Simulation summary

According to transition-state theory on optB88-vdW//r2SCAN+rVV10 (no better than guessing on published processes), the initial uptake of MoOCl4 after the inhibitor acetylacetone (enol) (100 Pa; a layer with a one-molecule gap in each cell wherever it stays) on clean Mo(110) compared with amorphous SiO2 with an OH density of 4.1 nm⁻² (precursor at 10 Pa) (remark: r2SCAN+rVV10 missed its lab check on sticking probabilities; first steps on ideal surfaces, not a film's selectivity; one patch of a glass that a learned potential made; the slab has a lower form; this approach missed its lab check on selectivity; uptake on Mo(110) may be too high) has a log10 of the ratio of the uptake rate on Mo(110) to that on SiO2 at 250 °C of 1.1, a log10 of the ratio of the uptake rate on Mo(110) to that on SiO2 at 400 °C of 1.9 and a log10 of the ratio of the uptake rate on Mo(110) to that on SiO2 at 550 °C of 2.4.